First-principles data

Tl3Zn3Nd2 (Pmmm), under biaxial strain of -0.8% in the (010) plane; PBE; distance from Zn to its farthest first-shell neighbor: 3.381 angstrom; out-of-plane strain normal to (010): 0.798 %
CdZn3S3Se (Pm), +1.5% biaxial strain in the (001) plane; PBEsol; distance from Zn to its farthest first-shell neighbor: 2.481 angstrom; out-of-plane strain normal to (001): -1.358 %
Al5Zn2Cu3 (Cm), -1.2% strain applied along the [001] axis; PBEsol; distance from Zn to its farthest first-shell neighbor: 2.761 angstrom; average transverse strain: 0.447 %
Mg5ZnO6 (Cmmm), -0.5% biaxial strain in the (001) plane; PBEsol; distance from Zn to its farthest first-shell neighbor: 2.129 angstrom; out-of-plane strain normal to (001): 0.357 %